Calculated properties

| Formula | Symmetry | Theory | Fermi-level density of states [per eV per atom] |
|---|---|---|---|
| Au2CaGa2 | P4/nmm, No. 129 | DFT-r2SCAN | 0.36 |
| CaRh6Zn5 | Immm, No. 71 | DFT-r2SCAN | 0.51 |
| CoPPd | P4/nmm, No. 129 | DFT-r2SCAN | 0.23 |
| CaCu9Sn4 | I4/mcm, No. 140 | DFT-r2SCAN | 0.19 |
| LaPtSn3 | P21/m, No. 11 | DFT-r2SCAN | 0.33 |
| Au2GeBi2 | P-1 | DFT-r2SCAN | 0.39 |
| AlCu2InNi2Zr2 | P-4m2, No. 115 | DFT-r2SCAN | 0.41 |
| AlTiV2 | F-43m, No. 216 | DFT-r2SCAN | 0.83 |
| MgMn2Sc6 | Immm, No. 71 | DFT-r2SCAN | 0.96 |
| As5Ca2Cu6 | I4/mmm, No. 139 | DFT-r2SCAN | 0.22 |
| NbNi14V | P4/mmm, No. 123 | DFT-r2SCAN | 0.86 |
| Zr13In3 | Amm2 | DFT-r2SCAN | 1.01 |
| LaNiRuSi2 | I-4m2, No. 119 | DFT-r2SCAN | 0.45 |
| CaCuSn3 | Cmmm, No. 65 | DFT-r2SCAN | 0.30 |
| Ge2Y3Zn9 | Immm, No. 71 | DFT-r2SCAN | 0.29 |
| Al4Mn | Cm, No. 8 | DFT-r2SCAN | 0.25 |
| NiPd2Pt2 | I4/mmm | DFT-r2SCAN | 0.83 |
| CrGaNiRu | F-43m, No. 216 | DFT-r2SCAN | 0.46 |
| Ba4Si23 | Pm-3n | DFT-r2SCAN | 0.58 |
| Y2Cu2Bi | P4/mbm | DFT-r2SCAN | 0.43 |
| filled skutterudite As12BaIr4 | - | DFT-r2SCAN | 0.55 |
| Ni3Pt2Ti4 | C2/m, No. 12 | DFT-r2SCAN | 0.91 |
| B2O6ScSr | R-3, No. 148 | DFT-r2SCAN | 0.57 |
| Pt2RhSb | Cmmm | DFT-r2SCAN | 0.32 |
| Mg8Mn | I4/mmm | DFT-r2SCAN | 0.47 |
| Ge2NiSc | Immm, No. 71 | DFT-r2SCAN | 0.39 |
| Li | Im-3m | DFT-r2SCAN | 0.43 |
| As4HfNi3PdTiZr | Pm, No. 6 | DFT-r2SCAN | 0.12 |
| Ir3MgRh4 | C2/m, No. 12 | DFT-r2SCAN | 0.82 |
| ScRu2In | P4/mmm | DFT-r2SCAN | 0.84 |
| Ag4Si2Sn2Y3 | Immm, No. 71 | DFT-r2SCAN | 0.23 |
| Mn4Co11Ge5 | R-3m | DFT-r2SCAN | 0.37 |